Computed values

the aqueous cleavage of the Si-N bond of Si(OH)3-NH2 (a cluster model of silicon nitride) by H2PO4⁻, 3 further explicit waters, etchant at 1 mol/L, associative path
functional: r²SCAN-D4/SMD//B3LYP-D4
remark: this method missed its lab check; ωB97M-V's Si-N barriers are far below those from measured etch rates
maximum Gibbs energy rise from the reactants or any minimum to a later transition state at 25 °C: 27.9 kJ mol⁻¹
common logarithm of the transition-state theory (TST) rate per bond per second in 1 molar etchant at 25 °C: 7.9